{"formula": "B2NP", "sg": "P3m1", "xc": "PBEsol", "elastic constant C44 [GPa]": 167.9, "Poisson's ratio (Hill average)": 0.164, "Vickers hardness (empirical estimate) [GPa]": 29.18, "longitudinal speed of sound in a polycrystal [km/s]": 12.29, "transverse speed of sound in a polycrystal [km/s]": 7.793, "elastic Debye temperature [K]": 1241}
{"formula": "Rb", "sg": "Im-3m", "case": "at 4 GPa", "xc": "PBEsol", "elastic constant C44 [GPa]": 4.45, "Poisson's ratio (Hill average)": 0.415, "experimental value": "Rb (bcc, Im-3m) at ambient pressure: C44 = 1.7 GPa (298 K), Poisson's ratio = 0.3"}